Calculated properties

## Sc3Pt2Ga (space group Immm)
SCAN+rVV10 results
density of electronic states g(E) within roughly 0.2 eV on either side of the Fermi level: 0.515 states/eV per atom

## C6H5FN2 (space group #2), external pressure of 4 GPa
DSH results
computed electronic band gap: 5.78 eV

## AlFe2Pt3 (space group #65), non-spin-polarized
DFT-PBEsol results
volume: 13.1 Å³ per atom

## B20 AlPt, -2.4% [001] uniaxial strain, lateral dimensions fixed
DFT-HSE06 results
density of electronic states g(E) within roughly 0.2 eV on either side of the Fermi level: 0.144 states/eV per atom
strain energy per atom: 8.759 meV per atom
longitudinal stress in uniaxial tension (+) or compression (−): -8.537 GPa